[PBEsol (partly with r2SCAN force constants) + T-matrix and Boltzmann transport] diamond (carbon), Ag_C, neutral defect with 3 unpaired electrons (remark: the same calculation in r2SCAN missed its lab check; leaves out scattering by the defect's spin or reorientation; rough, as it's largely extrapolated to long waves; from a small supercell, whose images affect the defect strongly): lattice thermal conductivity at 300 K (1e21 defects/cm³) = 119 W/(m K)